HSE06 ΔSCF on r2SCAN+rVV10 geometries predicts that a Cl atom (bonded to B, and to Hf of the surface; Cl-B 1.87 Å, Cl-surface Hf 3.00 Å) of intact adsorbed BCl3 on F/a-HfO2 at 6.7 F atoms nm⁻² (0.84 nm⁻² coverage) (remark: its lab check passed, but had no case like this; one small patch, and a learned potential made the glass; the surface is metastable, as it has a lower form) has a core-level Cl 2p3/2 binding energy (from the vacuum level of the adsorbate-free surface, calibrated to one measured line) of 204.83 eV.